Simulation summary

According to DFT-r2SCAN, the (100) surface of ZrNb₂N (#129) (8.2 Å film) has a surface energy of 2.42 J/m².

At the DFT-HSE06 level, the (110) surface of SrMgLaIn (#99) (13.9 Å film) (remark: doubtful: it includes the strain energy of another functional's geometry) shows a surface energy of 0.65 J/m².

According to DFT-r2SCAN, the (110) surface of Y₄ScSe₄ (#87) (6.2 Å film) has a surface energy of 0.79 J/m².

At the DFT-PBEsol level, the (101) surface of AgCuGa₄ (#123) (10.2 Å film) shows a surface energy of 0.88 J/m².

According to r2SCAN+rVV10, the (110) surface of Ti₃Co₂ (#123) (6.2 Å film) (remark: doubtful: it includes the strain energy of another functional's geometry) has a surface energy of 2.40 J/m².

According to DFT-r2SCAN, the (100) surface of LaFe₂PN (#63) (7.5 Å film) has a surface energy of 1.80 J/m².

According to DFT-PBEsol, the (112̄0) surface of CaBSi (#187) (8.8 Å film) has a surface energy of 1.61 J/m².

According to DFT-PBEsol, the (100) surface of LaFeIrSi₂ (#119) (12.2 Å film) has a surface energy of 2.04 J/m².

According to DFT-PBEsol, the (100) surface of Tl₂ZnSiTe₄ (#121) (12.5 Å film) has a surface energy of 0.20 J/m².

At the DFT-HSE06 level, the (11-20) surface of Ir (R-3m) (10.8 Å film) (remark: doubtful: it includes the strain energy of another functional's geometry) shows a surface energy of 3.07 J/m².

At the MACE-MPA-0 (machine-learned potential) level, the (110) surface of V₈Ru (#139) (6.3 Å film) shows a surface energy of 2.62 J/m².

At the DFT (LDA) level, the (112̄0) surface of NaLiBe₂P₂ (#164) (3.6 Å film) (remark: doubtful: it includes the strain energy of another functional's geometry) shows a surface energy of 0.75 J/m².